At the RPBE//rev-vdW-DF2 level, the reaction N2H4* → NH2NH* + H* on Ru(0001) shows a forward barrier Ea,fwd, referenced to the adsorbed reactant of 0.92 eV and a transition-state energy relative to the gas-phase reactant of 0.13 eV.